Calculated properties

HISS predicts that Cu7Pb intermetallic (I4/mmm, #139) (remark: doubtful: it relaxed to a cell whose proportions differ from the given one's by over 8%) has a softest optical mode frequency at q = 0 (negative if unstable) of 65.55 1/cm. DFT-PBEsol predicts that PtCdIn intermetallic (P4/nmm, #129) has a softest optical mode frequency at q = 0 (negative if unstable) of 69.32 1/cm. hybrid DFT (HSE06) predicts that B1 YN (biaxial ε∥ = -1.6%, (110) plane) has a softest optical mode frequency at q = 0 (negative if unstable) of 208.4 1/cm. SevenNet-l3i5 (machine-learned potential) predicts that W3Ti5CN3 (Imm2, #44) has a softest optical mode frequency at q = 0 (negative if unstable) of -85.91 1/cm. DFT-PBEsol gives Pd2Ga intermetallic (I4/mcm, #140) a softest optical mode frequency at q = 0 (negative if unstable) of 77.66 1/cm. optPBE-vdW predicts that Ca2Ag5Al2 intermetallic (P4/mmm, #123) has a softest optical mode frequency at q = 0 (negative if unstable) of 31.76 1/cm. DFT (r2SCAN) predicts that CrAl12 (Im-3) has a softest optical mode frequency at q = 0 (negative if unstable) of 164.3 1/cm. WC gives Li4HF3 (Pm-3m, #221) a softest optical mode frequency at q = 0 (negative if unstable) of 232.2 1/cm. PET-OMat-S (machine-learned potential) predicts that TiCrSb (titanium chromium antimonide) (Pnma, #62) has a softest optical mode frequency at q = 0 (negative if unstable) of -114.5 1/cm. rev-vdW-DF2 predicts that Zr2GeAsTe2 (P-4m2, #115) has a softest optical mode frequency at q = 0 (negative if unstable) of 95.96 1/cm, a 589 nm reflectivity of 51.81 %, a refractive index n (λ = 589 nm) of 4.147, an extinction coefficient at 589 nm of 2.817, a refractive index n (λ = 193 nm) of 1.210 and an extinction coefficient at 193 nm of 2.387. PET-OMAD-S (machine-learned potential) predicts that MgAg2Sn (P4/mmm) has a softest optical mode frequency at q = 0 (negative if unstable) of 67.22 1/cm. PET-OMat-S (machine-learned potential) gives Mo4GeC2P (P-6m2, #187) a softest optical mode frequency at q = 0 (negative if unstable) of 82.98 1/cm.